{"formula": "β-Si3N4(0001) with 6.0 NH2 and 6.0 NH per nm²", "case": "band of the bend of NH bonded to two Si (the higher in wavenumber of 2 such; 2 modes per cell) at the reacting site before the step N-H* + MoF6 → N-MoF5* + HF, 1.5 nm² cell", "xc": "DFT (PBEsol)", "remark": "such values missed their lab check in r2SCAN+rVV10", "harmonic vibrational frequency (intensity-weighted average) [1/cm]": 1190}
{"formula": "reaction Ni(CH2CHCH)* → Ni* + CH2CHCH* on Si-terminated NiSi2(111)", "xc": "optB88-vdW//rev-vdW-DF2", "remark": "the same calculation in rev-vdW-DF2 missed its lab check; the saddle is mainly another motion than the bond's breaking", "E_TS − E_IS, with the adsorbed reactant as initial state [eV]": 0.70}